* BeNa2P2Pb in No. 156, -1% (0001) biaxial strain: HSE strain normal to the (0001) plane 0.358 %
* Co3Mo3Ru in No. 160, 8 GPa: GGA-PBEsol volume 12.6 Å³/atom
* AsSb5 in No. 8, -2.4% (001) biaxial strain: r²SCAN+D3(BJ) longest distance from As to its first shell of neighbours 2.691 Å, strain normal to the (001) plane 3.183 %
* Rb2Sb2Sn in No. 72: GGA-PBEsol lowest optical phonon at the zone centre (negative if imaginary) 35.76 cm⁻¹
* Nb5Ta3 in No. 155: GGA-PBEsol volume 18.0 Å³/atom
* Cu2GeHgSeTe3 in No. 8: r²SCAN formation energy -0.18 eV/atom
* FeNi5 in No. 123: PBEsol+DMFT largest lasting moment of a d shell in the paramagnet 2.159 μB, largest instantaneous moment of a d shell 2.562 μB
* C8H4P2 in No. 14: r²SCAN+D3(BJ) (remark: doubtful: it relaxed to a cell whose proportions differ from the given one's by over 8%) mean electron effective mass 1.33 m_e
* Y2AuZn3 in P4mm: HSE computed band gap 0.00 eV
* Hf2N2Se in No. 194: HSE12 onset of strong absorption (10 per μm) 3.988 eV, reflectance at 589 nm 23.49 %, refractive index at 589 nm 2.881, extinction coefficient at 589 nm 0.000, refractive index at 193 nm 2.965, extinction coefficient at 193 nm 2.054
* yttrium phosphate in No. 180: LAK (remark: doubtful) hole mass (harmonic mean over directions) 3.337 m_e
* B2GaLuO6 in No. 148, +3% (0001) biaxial strain: rSCAN hole mass (harmonic mean over directions) 2.162 m_e
* barium aluminate in No. 182, uniaxial strain ε = +2.4% along [0001]: WC computed smallest direct gap 4.131 eV; vs observed: unstrained BaAl2O4 (P63): band gap 5.8 eV (approximate)
* Al2MnMoPt4 in No. 99: GGA-PBEsol formation energy -0.51 eV/atom
* Ag2CoLa4 in No. 12, 2 GPa: r²SCAN density of states within about 0.2 eV of the Fermi level 0.884 states/eV per atom
* ClPrS in No. 129: GGA-PBEsol volume 21.5 Å³/atom
* IrMoRhW in No. 47: GGA-PBEsol transverse speed of sound in a polycrystal 3.348 km/s, elastic Debye temperature 454.7 K
* BaBrO6Rh in No. 149: GGA-PBEsol (remark: doubtful) static dielectric constant 20.1
* CaSnO3 in R-3, -4.5% biaxial strain in the (0001) plane, other dimensions held: HSE06+BSE refractive index at 589 nm with excitons 1.970
* HfZrIr2Co2In2 in P-4m2: SevenNet-0 (machine-learned potential) formation energy -0.49 eV/atom
* C2H2Cl4 in No. 14, 2 GPa: evGW0@r²SCAN computed band gap 8.47 eV
* CuTe2Zn in No. 156: HSE computed band gap 0.00 eV
* Cu2NiSn in No. 123, uniaxial strain ε = -1.5% along [110]: HSE computed band gap 0.00 eV
* C10H6Cl2N2S2 in No. 2: HSE06+D3(BJ) computed band gap 3.25 eV